- MgMn₂O₈ (P-3m1): HSEsol theoretical direct band gap 2.856 eV